| formula | case | functional | remark | result |
|---|---|---|---|---|
| splitting of the germanium–hydrogen bond of Ge(SiH3)3–H (a cluster mimicking SiGe) by the OH⁻ anion in water | 3 further explicit waters, etchant at 1 mol/L, direct path with no adduct | r2SCAN-D4/SMD//B3LYP-D4 | this method missed its lab check; ωB97M-V's barriers for Ge and SiGe are far above those from measured etch rates | activation free energy at 25 °C (largest rise from the reactants or any earlier minimum) 113.0 kJ mol⁻¹; log10 of the pseudo-first-order Eyring rate constant per bond in s⁻¹ at 25 °C and 1 mol/L etchant -7.0 |
| aqueous cleavage of the Si-O bond of Si(OH)3-OGe(OH)3 (a cluster model of SiGe's oxide) by water (helped by H3PO4) | 3 further explicit waters, etchant at 1 mol/L, associative path | LC-ωPBE-D3(BJ)/SMD//B3LYP-D4 | this method missed its lab check | activation free energy at 25 °C (largest rise from the reactants or any earlier minimum) 76.3 kJ mol⁻¹; log10 of the pseudo-first-order Eyring rate constant per bond in s⁻¹ at 25 °C and 1 mol/L etchant -0.6 |
| F⁻-assisted hydrolysis of the Si–O bond in Si(OSiH3)2(OH)-OSiH3 (SiO2 cluster model) in aqueous solution | 3 further explicit waters, etchant at 1 mol/L, an alternative to the lowest path found, associative path | ωB97M-V/C-PCM//B3LYP-D4 | this method missed its lab check | activation free energy at 25 °C (largest rise from the reactants or any earlier minimum) 76.9 kJ mol⁻¹ |
| aqueous cleavage of the Si-C bond of Si(OH)3-C≡CH (a cluster model of a low-k film, as made or after a plasma) by acid hydrolysis with H3O⁺ | 3 further explicit waters, etchant at 1 mol/L, associative path | DLPNO-CCSD(T)/CBS//B3LYP-D4 plus ωB97M-V/SMD solvation | this method missed its lab check; probably too high, as the hydronium must stay beside the bond | activation free energy at 25 °C (largest rise from the reactants or any earlier minimum) 161.9 kJ mol⁻¹; log10 of the pseudo-first-order Eyring rate constant per bond in s⁻¹ at 25 °C and 1 mol/L etchant -15.6 |
| aqueous cleavage of the Si-N bond of SiF-NH at a corner of the cage Si4(NH)6, whose other corners bear H (a cluster model of silicon nitride) by water | 3 further explicit waters, in pure water, associative path | ωB97M-V/C-PCM//B3LYP-D4 | this method missed its lab check; ωB97M-V's Si-N barriers are far below those from measured etch rates | activation free energy at 25 °C (largest rise from the reactants or any earlier minimum) 89.0 kJ mol⁻¹; log10 k (Eyring, per bond, k in s⁻¹, 25 °C, pure water) -2.8 |
| aqueous cleavage of the Ge-Cl bond of Ge(OH)3-Cl by H2O2 (keeping its O-O bond) | 3 further explicit waters, etchant at 1 mol/L, associative path | ωB97M-V/SMD//B3LYP-D4 | this method missed its lab check | activation free energy at 25 °C (largest rise from the reactants or any earlier minimum) 51.4 kJ mol⁻¹; log10 of the pseudo-first-order Eyring rate constant per bond in s⁻¹ at 25 °C and 1 mol/L etchant 3.8; log10 k_Eyring (second order, per bond, k in L mol⁻¹ s⁻¹, dilute limit, 25 °C) 3.8 |
| the aqueous cleavage of the Ge-Ge bond of Ge(GeH3)(OH)2-GeH3 (a cluster model of germanium) by HF2⁻ with NH4⁺ | 3 further explicit waters, etchant at 1 mol/L, its parts already together, direct path with no adduct | r2SCAN-D4/SMD//B3LYP-D4 | this method missed its lab check; ωB97M-V's barriers for Ge and SiGe are far above those from measured etch rates | activation free energy at 25 °C (largest rise from the reactants or any earlier minimum) 115.5 kJ mol⁻¹; log10 of the per-bond transition state theory rate in s⁻¹ at 25 °C with 1 M preformed etchant complex -7.4 |
| the aqueous oxidation of the Si-Si bond of SiF2-Si on an edge of a ten-atom cage cut from silicon and capped with H, as on a (100) face (a cluster model of silicon) by HO2⁻ | 3 further explicit waters, etchant at 1 mol/L, multistep oxidation | ωB97M-V/SMD//B3LYP-D4 | this method missed its lab check; rough, as its top isn't a saddle | activation free energy at 25 °C (largest rise from the reactants or any earlier minimum) 25.8 kJ mol⁻¹; log10 of the pseudo-first-order Eyring rate constant per bond in s⁻¹ at 25 °C and 1 mol/L etchant 8.3; log10 k_Eyring (second order, per bond, k in L mol⁻¹ s⁻¹, dilute limit, 25 °C) 8.3 |
| Si-C cleavage by HF2⁻(aq) in Si(OH)3-CH(SiH3)2 (cluster model for SiC or SiCO) | 3 further explicit waters, etchant at 1 mol/L, associative path | LC-ωPBE-D3(BJ)/SMD//B3LYP-D4 | this method missed its lab check | activation free energy at 25 °C (largest rise from the reactants or any earlier minimum) 136.8 kJ mol⁻¹; log10 of the pseudo-first-order Eyring rate constant per bond in s⁻¹ at 25 °C and 1 mol/L etchant -11.2 |
| Si etch reaction in which HF2⁻(aq) accompanied by NH4⁺(aq) cleaves the Si-Si bond of the model cluster SiH2(SiH3)-SiH3 | 3 further explicit waters, etchant at 1 mol/L, its parts already together, an alternative to the lowest path found, direct path with no adduct | DLPNO-CCSD(T)/CBS//B3LYP-D4 plus ωB97M-V/SMD solvation | this method missed its lab check | activation free energy at 25 °C (largest rise from the reactants or any earlier minimum) 117.0 kJ mol⁻¹ |
| breaking of the silicon-silicon bond in SiH2(OH)-Si(OH)3 (a molecular model of silicon) by liquid water | 3 further explicit waters, in pure water, associative path | r2SCAN-D4/SMD//B3LYP-D4 | this method missed its lab check | activation free energy at 25 °C (largest rise from the reactants or any earlier minimum) 113.6 kJ mol⁻¹; log10 k (Eyring, per bond, k in s⁻¹, 25 °C, pure water) -7.1 |
| the aqueous cleavage of the Si-Si bond of SiH(SiH3)2-SiH3 (a cluster model of silicon) by two HF | 3 further explicit waters, etchant at 1 mol/L, its parts already together, associative path | DLPNO-CCSD(T)/CBS//B3LYP-D4 plus ωB97M-V/SMD solvation | this method missed its lab check | activation free energy at 25 °C (largest rise from the reactants or any earlier minimum) 148.9 kJ mol⁻¹; log10 of the per-bond transition state theory rate in s⁻¹ at 25 °C with 1 M preformed etchant complex -13.3 |
| the aqueous cleavage of the Si-O bond of Si(OSiH3)(OH)2-OSiH3 (a cluster model of SiO2) by water (helped by NH3) | 3 further explicit waters, etchant at 1 mol/L, associative path | r2SCAN-D4/SMD//B3LYP-D4 | this method missed its lab check | activation free energy at 25 °C (largest rise from the reactants or any earlier minimum) 58.0 kJ mol⁻¹; log10 of the pseudo-first-order Eyring rate constant per bond in s⁻¹ at 25 °C and 1 mol/L etchant 2.6 |
| Si–Ge bond oxidation by aqueous HO2⁻ in the Si(OSiH3)(GeH3)2-GeH3 cluster model of native-oxide-covered SiGe | 3 further explicit waters, etchant at 1 mol/L, multistep oxidation | ωB97M-V/C-PCM//B3LYP-D4 | this method missed its lab check; rough, as its top isn't a saddle; ωB97M-V's barriers for Ge and SiGe are far above those from measured etch rates | activation free energy at 25 °C (largest rise from the reactants or any earlier minimum) 36.3 kJ mol⁻¹; log10 of the pseudo-first-order Eyring rate constant per bond in s⁻¹ at 25 °C and 1 mol/L etchant 6.4 |
| the aqueous cleavage of the Si-O bond of Si(OH)3-OAl(OH)2(H2O) (a cluster model of a silicate of Al) by HF with H3O⁺ | 3 further explicit waters, etchant at 1 mol/L, its parts already together, an alternative to the lowest path found, associative path | ωB97M-V/SMD//B3LYP-D4 | this method missed its lab check; the metal has fewer neighbors than in many solids, so may react far more easily than its film; the metal may hold too few waters; forms with a further bridge, which can be much lower, were left out | activation free energy at 25 °C (largest rise from the reactants or any earlier minimum) 62.1 kJ mol⁻¹ |
| aqueous cleavage of the Si-Si bond of Si(SiH3)(CH3)(OH)-SiH3 (a cluster model of silicon with carbon) by HF | 3 further explicit waters, etchant at 1 mol/L, an alternative to the lowest path found, direct path with no adduct | PBE0-D3(BJ)/SMD//B3LYP-D4 | this method missed its lab check | activation free energy at 25 °C (largest rise from the reactants or any earlier minimum) 95.4 kJ mol⁻¹ |
| Ti-O hydrolysis step in acidic wet etching of TiO2 (modeled by the TiF3-OTi(OH)3 cluster) with aqueous H3O⁺ | 3 further explicit waters, etchant at 1 mol/L, hydrolysis | ωB97M-V/SMD//B3LYP-D4 | this method missed its lab check; probably too high, as the hydronium must stay beside the bond; the metal has fewer neighbors than in many solids, so may react far more easily than its film; the metal may hold too few waters; ωB97M-V's barriers on metals are below measured ones; forms with a further bridge, which can be much lower, were left out | activation free energy at 25 °C (largest rise from the reactants or any earlier minimum) 57.4 kJ mol⁻¹; log10 of the pseudo-first-order Eyring rate constant per bond in s⁻¹ at 25 °C and 1 mol/L etchant 2.7 |
| the aqueous cleavage of the Ge-H bond of Ge(SiH3)F2-H (a cluster model of SiGe) by water | 3 further explicit waters, in pure water, associative path | r2SCAN-D4/SMD//B3LYP-D4 | this method missed its lab check; ωB97M-V's barriers for Ge and SiGe are far above those from measured etch rates | activation free energy at 25 °C (largest rise from the reactants or any earlier minimum) 88.9 kJ mol⁻¹; log10 k (Eyring, per bond, k in s⁻¹, 25 °C, pure water) -2.8 |
| splitting of the germanium–hydrogen bond of Ge(GeH3)2(SiH3)–H (a cluster mimicking SiGe) by the OH⁻ anion in water | 3 further explicit waters, etchant at 1 mol/L, direct path with no adduct | LC-ωPBE-D3(BJ)/SMD//B3LYP-D4 | this method missed its lab check; ωB97M-V's barriers for Ge and SiGe are far above those from measured etch rates | activation free energy at 25 °C (largest rise from the reactants or any earlier minimum) 132.0 kJ mol⁻¹; log10 of the pseudo-first-order Eyring rate constant per bond in s⁻¹ at 25 °C and 1 mol/L etchant -10.3 |
| NH3-assisted hydrolysis of the Ga–O bond in the Ga2O3 cluster model Ga(OH)2(H2O)-OGa(OH)2(H2O) in aqueous solution | 3 further explicit waters, etchant at 1 mol/L, hydrolysis | ωB97M-V/C-PCM//B3LYP-D4 | this method missed its lab check; the metal has fewer neighbors than in many solids, so may react far more easily than its film; the metal may hold too few waters; ωB97M-V's barriers on metals are below measured ones; forms with a further bridge, which can be much lower, were left out | activation free energy at 25 °C (largest rise from the reactants or any earlier minimum) 29.5 kJ mol⁻¹; log10 of the pseudo-first-order Eyring rate constant per bond in s⁻¹ at 25 °C and 1 mol/L etchant 7.6 |
| aqueous cleavage of the Ga-O bond of Ga(OH)2(H2O)-OZn(OH)(H2O)2 (a cluster model of an oxide of In, Ga, Zn or Sn, such as IGZO or ITO) by F⁻ | 3 further explicit waters, etchant at 1 mol/L, a path on which the metal first binds the new group | PBE0-D3(BJ)/SMD//B3LYP-D4 | this method missed its lab check; the metal has fewer neighbors than in many solids, so may react far more easily than its film; the metal may hold too few waters; ωB97M-V's barriers on metals are below measured ones; forms with a further bridge, which can be much lower, were left out | activation free energy at 25 °C (largest rise from the reactants or any earlier minimum) 29.2 kJ mol⁻¹; log10 of the pseudo-first-order Eyring rate constant per bond in s⁻¹ at 25 °C and 1 mol/L etchant 7.7 |
| Si-O hydrolysis step in acidic wet etching of SiO2 (modeled by the Si(OH)3-OSiH3 cluster) with aqueous H3O⁺ | 2 further explicit waters, etchant at 1 mol/L, associative path | DLPNO-CCSD(T)/CBS//B3LYP-D4 plus ωB97M-V/SMD solvation | this method missed its lab check; probably too high, as the hydronium must stay beside the bond | activation free energy at 25 °C (largest rise from the reactants or any earlier minimum) 85.8 kJ mol⁻¹; log10 of the pseudo-first-order Eyring rate constant per bond in s⁻¹ at 25 °C and 1 mol/L etchant -2.2 |
| the aqueous cleavage of the Si-Si bond of Si(OH)3-SiH3 (a cluster model of silicon) by water (helped by F⁻) | 3 further explicit waters, etchant at 1 mol/L, associative path | PBE0-D3(BJ)/SMD//B3LYP-D4 | this method missed its lab check | activation free energy at 25 °C (largest rise from the reactants or any earlier minimum) 71.7 kJ mol⁻¹; log10 of the pseudo-first-order Eyring rate constant per bond in s⁻¹ at 25 °C and 1 mol/L etchant 0.2 |
| the aqueous cleavage of the Si-O bond of Si(NH2)3-OSiH3 (a cluster model of silicon oxynitride) by HF | 3 further explicit waters, etchant at 1 mol/L, an alternative to the lowest path found, associative path | PBE0-D3(BJ)/SMD//B3LYP-D4 | this method missed its lab check | activation free energy at 25 °C (largest rise from the reactants or any earlier minimum) 78.9 kJ mol⁻¹ |